Calculated properties

At the LDA level, the vacancy-ordered double perovskite Rb$_{2}$PdCl$_{6}$(111) surface in Fm$\bar{3}$m (22.8-Å-thick slab) shows an electron affinity χ of 5.68 eV.
At the PBE level, the 4H-ZnS(11$\bar{2}$0) surface in P6$_{3}$mc (5.8-Å-thick slab) shows an electron affinity χ of 3.57 eV. Measurements on ZnS (zincblende, F-43m) find an electron affinity of 3.9 eV.
At the r²SCAN level, a two-dimensional (2D) nanosheet of ordered W$_{0.5}$Mo$_{0.5}$Se$_{1.5}$S$_{0.5}$ (remark: doubtful) shows an electron affinity χ of 3.73 eV.
According to HSE06@PBE, the rutile-type SiO$_{2}$(100) surface (14.8-Å-thick slab) has an electron affinity χ of 3.41 eV. Experimentally, SiO2 (amorphous) has an electron affinity of 0.9 eV (298 K).
At the PBEsol level, the (010) surface of PbZnS2 in Cm (3.8 Å film) (remark: doubtful: the cells may differ in a second way, such as a distortion that only some of them made, so their differences needn't come from the stated change) shows an electron affinity χ of 3.03 eV.
According to LDA, a thin film exposing the (110) face of HgTe (ca. 7 Å thick, outermost tellurium exchanged for selenium) has an electron affinity χ of 4.87 eV.
According to PBE, the Pb$_{4}$SnSe$_{5}$(11$\bar{2}$0) surface in R$\bar{3}$m (8.7-Å-thick slab) has an electron affinity χ of 3.65 eV.
At the PBE+D3(BJ) level, a two-dimensional (2D) nanosheet of InSbSTe$_{2}$ in R3m (2-layer-thick film) (remark: doubtful) shows an electron affinity χ of 5.38 eV.